formula  symmetry  system  method  remark  E_form [eV atom⁻¹]  experiment
WSeO6  P4mm  -  GGA-PBEsol  -  -1.14  -
Ti2V2Si3Pd  Pmmm  -  PET-OMat-S (machine-learned potential)  -  -0.48  -
SnSi2Ge3  P3m1  -  r²SCAN  doubtful: it includes the strain energy of another functional's geometry  0.08  -
TaNbVC2  R3m  -  PET-OMAD-S (machine-learned potential)  -  -0.57  -
AlH2F  P4/mmm  -  r²SCAN  -  -1.30  -
ordered Sn0.5Ge0.5  P63/mmc  -  r²SCAN  -  0.30  -
CoFe  Cmmm  -  GGA-PBE  -  0.02  -
LiAg2Cd  Fm-3m  -  r²SCAN  -  -0.16  -
Pb3Hf2ZrO9  P4/mmm  -  GGA-PBE  -  -2.52  -
W2ReS6  -  nanosheet  AM05  doubtful: it includes the strain energy of another functional's geometry  -0.64  -
baddeleyite-type HfO2  -  -  r²SCAN  -  -3.80  formation enthalpy = -1140 kJ/mol, or -3.93 eV/atom (monoclinic, 298 K)
VNbAs2Cl2  P2/m  -  GGA-PBEsol  -  -0.65  -